low-density a-InGaZnO₄ (ρ = 5.24 g/cm³), Ga atom (bonded to 5 O at 1.87 to 2.22 Å), defect-free, quenched sample 6
functional: r²SCAN with semicore states
remark: such values missed their lab check; a learned potential made the glass
⁷¹Ga quadrupolar coupling constant C_Q: -23.3 MHz